Computed values

formula  system  functional  remark  O 1s binding energy shift in the initial-state approximation, relative to the O mean in the pristine film [eV]  initial-state O 1s core-level shift (CLS) from the same atom's binding energy in the pristine structure [eV]
low-density a-InGaZnO4 model with ρ = 4.75 g·cm⁻³  O atom (bonded to 2 In and 1 Ga; 2.79 Å from the defect) at interstitial H (charge -1; as H on metal; nearest metals Ga at 1.5 Å, In at 3.0 Å, Ga at 3.2 Å, Ga at 3.4 Å and Ga at 3.5 Å)  r2SCAN  not checked against measurements; a learned potential made the glass; usually not the lowest form at this charge; without the cell's charged background, about 0.2 eV higher per unit of positive charge; with the core hole its sign may differ  -0.14  0.22